First-principles data

At the r2SCAN level, Ru in Fm-3m, #225 (constant hydrostatic P = 8 GPa, tension ∥ [100], other σij relaxed, σ and ε referenced to the state under P alone) (remark: not checked against measurements; approximate; only a few wavevectors were tested) shows a Cauchy stress at the first lattice instability (soft-phonon type) of 26.7 GPa and a critical engineering tensile strain εc for the first lattice instability of 7.6 %.